We ran harmonic transition-state theory on r2SCAN+rVV10//rev-vdW-DF2 on the reaction MoO(PhEt)* → Mo(PhEt)* + O* on Mo(110) (PhEt: ethylbenzene) (remark: the same calculation in rev-vdW-DF2 missed its lab check on barriers; the saddle has no imaginary mode on a rigid slab) and found that its 200 °C forward rate constant, log10(k/s⁻¹) is 3.9, its 300 °C forward rate constant, log10(k/s⁻¹) is 5.5, its 400 °C forward rate constant, log10(k/s⁻¹) is 6.6 and its log10 of the backward rate constant in site⁻¹ s⁻¹ at 300 °C and unit coverages is 4.0.

When RuO3* → RuO2* + O* on Ru(0001) precovered with 5.9 N/nm² (lateral cell area: 1.02 nm²) is calculated with harmonic transition-state theory on optB88-vdW//rev-vdW-DF2 (remark: the same calculation in rev-vdW-DF2 missed its lab check on clean surfaces' barriers), the 200 °C forward rate constant, log10(k/s⁻¹) is 10.9, the 300 °C forward rate constant, log10(k/s⁻¹) is 11.3, the 400 °C forward rate constant, log10(k/s⁻¹) is 11.5 and the log10 of the backward rate constant in site⁻¹ s⁻¹ at 300 °C and unit coverages is 7.8.